At the PBEsol level, a (1 0 0) slab of Ni₂Si₂Tb (I4/mmm) (5.9 Å thick) shows a surface energy of 1.99 J/m².

According to LDA, Sr substituting for Ba in Ba2ZnSn (Fm-3m) (1 in 16) (remark: doubtful: it includes the strain energy of another functional's geometry) has a substitution energy of -0.08 eV.

According to HSE06, a (1 0 0) slab of CsCuNa₂S₂ (I4/mmm) (9.9 Å thick) has a theoretical band gap of 2.48 eV.

At the HSE06 level, Co₂La₅Sn (Fmmm) shows a density of states within about 0.4 eV of the Fermi level of 0.775 states/eV per atom.

According to PBEsol, a (1 0 0) slab of AuGe₂Zr₂ (P4/mbm) (6.8 Å thick) has a density of states within about 0.2 eV of the Fermi level of 0.764 states/eV per atom.

At the PET-OMat-S (machine-learned potential) level, Au₃In₈Pd₂ (Cmmm) shows a formation energy of -0.29 eV per atom.

According to r2SCAN, GaRu₂W (P4/mmm) has a formation energy of -0.21 eV per atom.

At the r2SCAN level, Al₂Sr (P6/mmm) shows a density of states within about 0.2 eV of the Fermi level of 0.470 states/eV per atom and a mean Fermi velocity of 6.854 10⁵ m/s.

At the HSE06 level, a (1 1 0) slab of Co₅Pt₄ (I4/mmm) (11.1 Å thick) (remark: doubtful: the cells may be in different spin or electronic states, so their differences needn't come from the stated change) shows a density of states within about 0.2 eV of the Fermi level of 0.335 states/eV per atom and a spin polarisation near the Fermi level of -29.79 %.

At the PBEsol level, a (101̄1) slab of La₂Sr (P3̄m1) (15.5 Å thick) shows a work function of 2.73 eV.

At the MACE-MPA-0 (machine-learned potential) level, Ni₇RuSi₁₂ (C222) shows a formation energy of -0.24 eV per atom.

According to MS-B86bl, ordered In₀.₅Ga₀.₅Te (P3̄m1) (remark: doubtful: it includes the strain energy of another functional's geometry) has a formation energy of -0.32 eV per atom.